Task: estimate the rev-vdW-DF2//r2SCAN+rVV10 result for the etch step (*Si)GeI3 + H2O(g) → *SiH + GeI3(OH)(g) (H2O breaking the last Ge-Si back bond) on Si(111), with one H on each top Si atom (1.15 nm² cell) (remark: r2SCAN+rVV10 missed its lab check on barriers; a lower path may exist; a structure isn't fully relaxed).
Answer: activation barrier (from the adsorbed state) 2.08 eV, transition-state energy (relative to the separated reactants) 1.84 eV, reverse barrier (from the adsorbed products) 1.61 eV and overall barrier (largest rise from any state to a later one, desorption included) 2.08 eV

Q: What does rev-vdW-DF2//r2SCAN+rVV10 give for the reaction O-H* + (O)2HfCl2* → (O)3HfCl* + HCl (later ligand exchange; following O-H* + HfCl4 → O-HfCl3* + HCl and then O-H* + O-HfCl3* → (O)2HfCl2* + HCl; the grafted Hf is bonded to two O and one OH of the surface) on hydroxylated α-Al2O3(0001) with 15.3 bridging OH/nm² (periodic surface cell, 1.37 nm²) (remark: r2SCAN+rVV10 missed its lab check on barriers; a lower path may exist; may be largely strain; the saddle may be that of another motion)?
A: The activation barrier is 1.85 eV and the reverse barrier (from an intermediate) is 0.09 eV.

Task: estimate the r²SCAN result for a Ge vacancy near the interface of SiO2 on Si0.75Ge0.25(001) strained to Si (4.7 Å into the Si0.75Ge0.25 from interface 2, at a site bonded to 1 Ge + 3 Si) (remark: one site in one model; shallow levels aren't counted; a nearby site is lower; a lower state of another sort isn't counted; the defect moves or rebonds away from this site).
Answer: stable charge with the Fermi level at the VBM of Si0.75Ge0.25 0.00 e and stable charge with the Fermi level at the CBM of Si0.75Ge0.25 -1 e

Task: estimate the r²SCAN result for Hf0.5Zr0.5O2:S in the polar Pca21 orthorhombic phase, 1.56% anion-site substitution (fully relaxed at zero stress, one Hf16Zr16O63S special quasirandom structure, uniform switching path that exchanges the polar and spacer layers) (remark: not checked against measurements; another path to the same state is lower).
Answer: switching barrier 62.8 meV per formula unit